DFT results

* LiCdPTe₄ [I-4, No. 82], -2.4% [110] uniaxial strain: MGGAC calculated energy gap 1.37 eV